Q: What does r²SCAN give for Na₆MgS₄O₁₆ [P2₁/c]?
A: The calculated Eg (direct) is 6.28 eV.

Task: estimate the r²SCAN result for Y2FeRu3 [R-3m].
Answer: nearest-neighbour bond length d(Fe–Ru) 2.61 Å and nearest-neighbour bond length d(Y–Ru) 3.04 Å

Q: What does HSE06 give for PtMgTeO₆ [P4₂nm]?
A: The calculated bandgap is 2.36 eV.

Task: estimate the r²SCAN result for YLuO₃ [Pnma].
Answer: b-axis hole effective mass 1.3 m_0, a-axis hole mass mh,a 1.4 m_0 and mh* (∥ c) 2.2 m_0

Q: What does r2SCAN+rVV10 give for MoCrSe₂S₂ [P-6m2]?
A: The rigidity modulus is 30.6 GPa, the Young's modulus E is 75.6 GPa, the Poisson coefficient is 0.24, the ρ is 5.39 g/cm³, the inverse volume compressibility is 36.3 GPa and the universal anisotropy is 4.4.

Task: estimate the r²SCAN result for Ir₄Ba₃Ge₄ [I-43m].
Answer: mean atomic volume 22.1 Å^3/atom

Task: estimate the r²SCAN result for Pt₂PrB₂C [I4/mmm].
Answer: Bader partial charge averaged over Pr sites 1.80 e, Bader partial charge averaged over Pt sites -0.63 e, Bader partial charge averaged over B sites 0.96 e and Bader partial charge averaged over C sites -2.47 e

Q: What does r2SCAN+rVV10 give for PdY₈Te₄Se₃ [R-3m]?
A: The main component Vzz of the EFG tensor at Se is 2.84 ×10²¹ V/m² and the EFG asymmetry parameter η at the Se site is 0.61.

Task: estimate the r²SCAN result for Pd₈LaCaB₂ [P6/mmm].
Answer: La quadrupolar coupling constant CQ (absolute value) 58.2 MHz, highest La NQR frequency 12.5 MHz, main component Vzz of the EFG tensor at B -0.64 ×10²¹ V/m², EFG asymmetry parameter η at the B site 0.00, B quadrupolar coupling constant CQ (absolute value) 0.627 MHz and highest B NQR frequency 0.314 MHz

Q: What does r²SCAN give for Ti₂NpNa₃S₆ [C2/m]?
A: The formation energy is -1.68 eV atom⁻¹.

Task: estimate the r2SCAN+rVV10 result for Cs2ScInBr6 [R-3].
Answer: rate of change of the band gap with pressure -205 meV/GPa, calculated volume deformation potential of the band gap aV 3.63 eV, calculated dE_g^dir/d ln V 3.52 eV and inverse volume compressibility 17.7 GPa

Task: estimate the r2SCAN+rVV10 result for C₉H₁₀BF₃N₃P [P2₁].
Answer: calculated Eg (direct) 3.40 eV

Q: What does r²SCAN give for AlMgLa [P6₃/mmc]?
A: The λ at the reflectance dip is 670 nm and the reflectance at the local minimum of the reflection spectrum is 57 %.

Task: estimate the r²SCAN result for Ga₆Fe₆U [Immm].
Answer: density of states at the Fermi energy 0.62 per eV per atom

Task: estimate the r²SCAN result for AlIn₂N₃ [Cmc2₁].
Answer: nearest-neighbour bond length d(Al–N) 1.89 Å and nearest-neighbour bond length d(In–N) 2.16 Å

Task: estimate the r2SCAN+rVV10 shifted to the HSE06 gap result for Pu₂YRb₃Te₆ [C2/m].
Answer: refractive index (589 nm, nearly ⊥ ab plane) 2.35, refractive index at 589 nm for light polarized at 37° to b 2.64 and index of refraction at 36° to the a-axis for a wavelength of 589 nm 2.70